Within r2SCAN+rVV10, BiAuSc2O6 (Ibca) is found to have an E_f of -2.28 eV atom⁻¹.